When AsO6SbSr (P312) is calculated with PET-OMAD-S+D3(BJ) (machine-learned potential), the atomic volume is 13.3 Å³/atom.

When F6NaRh (R-3) is calculated with mBEEF, the atomic volume is 13.8 Å³/atom.

We ran DFT (PBEsol) on I4Na2Pb (Cmmm) (ε_biax = +1.2% in the (001) plane) and found that its atomic volume is 38.3 Å³/atom.

We ran r2SCAN meta-GGA on CaY3Pt4Mg2 (C2) and found that its mass per unit volume is 8.727 g/cm3, its average distance from each atom to its closest neighbor is 2.790 Å, its a-axis lattice constant is 7.313 Å, its b is 8.430 Å, its unit-cell parameter c is 7.307 Å and its β (conventional cell) is 106.4 deg.

We ran r²SCAN+D3(BJ) on MgZnSnO4 (Imma) and found that its electron effective mass m* is 0.28 mₑ.

When HfZrIn (P4/nmm) is calculated with r²SCAN+SOC, the computed electronic band gap is 0.00 eV.

When Al4InTi5 (P4/mmm) is calculated with PET-MAD-S 1.6 (machine-learned potential), the formation energy from the elements is -0.41 eV atom⁻¹.

We ran HSE06 hybrid DFT on Bi4Pd3PtY4 (P-43m) and found that its formation energy from the elements is -1.22 eV atom⁻¹.

We ran SOGGA11 on CsIrSe2 (P6_3/mmc) (using the CsIrS2 cell parameters) (remark: without LO-TO splitting) and found that its top zone-centre optical mode is 252 cm^-1.

We ran r²SCAN+SOC on MgPtSn (F-43m) and found that its formation energy from the elements is -0.71 eV atom⁻¹.

We ran r2SCAN meta-GGA on InO6ScZn3 (R3m) (at a pressure of 8 GPa) and found that its lowest zone-centre optic mode frequency (negative when imaginary) is 52.43 cm^-1, its mean high-frequency relative permittivity is 4.117 and its mean long-wavelength refractive index is 2.029.

We ran vdW-DF3-opt2 on NiTiZr (I4mm) and found that its atomic volume is 16.2 Å³/atom.

When CGeSi2 (P6_3mc) is calculated with r²SCAN+D3(BJ), the atomic volume is 15.0 Å³/atom.

We ran DFT (PBEsol) on AuGa3Ni4 (P4/mmm) and found that its B_0 is 182 GPa.

When KMg2GaO4 (I-42m) is calculated with RPA@r²SCAN, the formation energy from the elements is -2.40 eV atom⁻¹.

When Co2Fe3 (C2/m) (ε_biax = -1.2% in the (001) plane) is calculated with MEAM (force field) (remark: without LO-TO splitting), the top zone-centre optical mode is 316 cm^-1.